Computed values

* As2MgO6 [No. 162], -2.4% uniaxial strain along [11-20], other dimensions held: PBEsol longitudinal stress in uniaxial tension (+) or compression (−) -8.951 GPa
* ordered Sn0.5Si0.5O2 [No. 82], -3.6% uniaxial strain along [100], other dimensions held: HSE06 (remark: doubtful: the run may have ended in a false, metastable or unconverged electronic or spin state) longitudinal stress in uniaxial tension (+) or compression (−) -2.001 GPa
* F6IrNa [No. 148], -1.5% uniaxial strain along [1-100]: r²SCAN longitudinal stress in uniaxial tension (+) or compression (−) -0.198 GPa
* GeLa2MgO6 [No. 148], +1% uniaxial strain along [11-20]: LDA longitudinal stress in uniaxial tension (+) or compression (−) 2.190 GPa
* AgCa2IO6 [No. 146], +1.5% uniaxial strain along [1-100]: r²SCAN longitudinal stress in uniaxial tension (+) or compression (−) 1.424 GPa
* 2H-MoTe2 [P63/mmc], -1.5% uniaxial strain along [0001], other dimensions held: LDA longitudinal stress in uniaxial tension (+) or compression (−) -0.957 GPa
* HgSiSr [No. 194], +1.6% uniaxial strain along [0001]: r²SCAN (remark: doubtful: the k-mesh, or the interpolation on it, may be too coarse) longitudinal stress in uniaxial tension (+) or compression (−) 1.005 GPa
* Ba2LaO6Ta [No. 148], +2.4% uniaxial strain along [1-100]: r²SCAN (remark: doubtful: the cells may differ in a second way, such as a distortion that only some of them made, so their differences needn't come from the stated change) longitudinal stress in uniaxial tension (+) or compression (−) 2.942 GPa
* β-O5V2, +2.4% uniaxial strain along [100]: r2SCAN+D3(BJ) (remark: doubtful) longitudinal stress in uniaxial tension (+) or compression (−) 3.377 GPa
* Ag2Cl6NaSc [No. 148], -2% uniaxial strain along [1-100]: HSE06 longitudinal stress in uniaxial tension (+) or compression (−) -0.567 GPa
* CSi7 [No. 25], +2.4% uniaxial strain along [010]: B1WC longitudinal stress in uniaxial tension (+) or compression (−) 4.300 GPa
* Co2PdPt5 [No. 139], +1.2% uniaxial strain along [001]: EAM (force field) longitudinal stress in uniaxial tension (+) or compression (−) 1.876 GPa
* LaLuCo2Si2 [Imma], -1.2% uniaxial strain along [100]: r²SCAN (remark: doubtful: two programs disagree under PBEsol) longitudinal stress in uniaxial tension (+) or compression (−) -2.578 GPa
* Al4AuCa2Pt5 [No. 65], +1.5% uniaxial strain along [001], other dimensions held: HSE12 longitudinal stress in uniaxial tension (+) or compression (−) 4.185 GPa
* Au2GaMn [No. 225], -1.2% uniaxial strain along [110]: PBEsol (remark: doubtful: the k-mesh, or the interpolation on it, may be too coarse) longitudinal stress in uniaxial tension (+) or compression (−) 0.256 GPa
* I5LiSn2 [No. 5], +2% uniaxial strain along [100], other dimensions held: mBEEF longitudinal stress in uniaxial tension (+) or compression (−) 0.429 GPa